Lu2TiO5 (space group Pnma); r2SCAN meta-GGA; volume 12.8 Å³ per atom
Cs2CdNp3S8 (space group Cm); r2SCAN+rVV10; volume 33.1 Å³ per atom